First-principles data

Task: estimate the MACE-MPA-0 (machine-learned potential) result for LuIn$_3$O$_6$ (space group Cm) (remark: without LO-TO splitting).
Answer: highest-frequency Γ mode without LO–TO splitting 602 cm⁻¹

Q: What does MACE-MPA-0 (machine-learned potential) give for Ca$_2$RuTaO$_6$ (space group P4/mmm) (remark: without LO-TO splitting)?
A: The highest-frequency Γ mode without LO–TO splitting is 725 cm⁻¹.